## In₂GaAl₃N₆ in P31c, no. 159
PBE results
effective mass of electrons: 0.17 m_e

## Sr₂HfSnO₆ in C2/m, no. 12
PBE results
effective mass of electrons: 0.40 m_e